rhombohedral SnMgPb3Te5 (space group R3m) by PBEsol0 → volume per atom 31.3 A^3/atom
monoclinic IrLiRb2I2Br4 (space group C2/m) by HSE06 (remark: doubtful: it includes the strain energy of another functional's geometry) → mixing enthalpy with respect to P-3m1 Rb2LiIrBr6 and P-3m1 Rb2LiIrI6 -0.878 meV per atom